## SnF4(001) slab, reaction Sn* + 4 F* + 2 SiI4(g) → Sn vacancy + SnF2I2(g) + 2 SiFI3(g) at a top Sn atom (originally bonded to 6 F), 1.65 nm² supercell
rev-vdW-DF2//r2SCAN+rVV10 results
remark: r2SCAN+rVV10 missed its lab check on which materials etch
overall reaction energy per atom removed: 0.87 eV

## amorphous GaF3, reaction Ga* + 3 F* + 3 H(Me2amd)(g) → Ga vacancy + Ga(Me2amd)3(g) + 3 HF(g) (Me2amd = N,N'-dimethylacetamidinate) at a top Ga atom (originally bonded to 5 F), 1.39 nm² cell
ωB97M-V//r2SCAN+rVV10 results
remark: r2SCAN+rVV10 missed its lab check on which materials etch; one site of one small amorphous model
overall reaction energy per atom removed: 3.09 eV

## HfF4(-111) slab, reaction Hf* + 4 F* + 3 CH3OH(g) → Hf vacancy + HfF(OCH3)3(g) + 3 HF(g) at a top Hf atom (originally bonded to 6 F), 1.78 nm² supercell
HSE06-D3(BJ)//r2SCAN+rVV10 results
remark: r2SCAN+rVV10 missed its lab check on which materials etch
overall reaction energy per atom removed: 3.97 eV

## crystalline CaF2 in Fm-3m, etch reaction CaF2(s) + 2 HCOOH(g) → Ca(HCOO)2(g) + 2 HF(g)
rev-vdW-DF2//r2SCAN+rVV10 results
remark: only r2SCAN+rVV10 has a lab check's verdict
overall reaction energy per atom removed: 3.43 eV

## crystalline LaCl3 in P63/m, etch reaction LaCl3(s) + 3 Htfac(g) → La(tfac)3(g) + 3 HCl(g) (tfac = trifluoroacetylacetonate)
r2SCAN+rVV10 results
overall reaction energy per atom removed: 2.48 eV

## ScF3(100) at its sixfold site, reaction Sc* + 3 F* + HNMe2(g) → Sc vacancy + ScF2(NMe2)(g) + HF(g) at a top Sc atom (originally bonded to 6 F), 1.62 nm² cell
ωB97M-V//r2SCAN+rVV10 results
remark: r2SCAN+rVV10 missed its lab check on which materials etch; includes a rearrangement of the surface; the vacancy's form may be peculiar to r2SCAN+rVV10
overall reaction energy per atom removed: 5.83 eV

## crystalline AlF3 in R-3c, etch reaction AlF3(s) + 3 Hacnac(g) → Al(acnac)3(g) + 3 HF(g) (acnac = 4-iminopent-2-en-2-olate)
r2SCAN+rVV10 results
overall reaction energy per atom removed: 3.00 eV

## ZnF2(110) slab, reaction Zn* + 2 F* + CH3CN(g) → Zn vacancy + ZnF2(CH3CN)(g) at a top Zn atom (originally bonded to 5 F), 1.65 nm² supercell
HSE06-D3(BJ)//r2SCAN+rVV10 results
remark: not checked against measurements
overall reaction energy per atom removed: 2.94 eV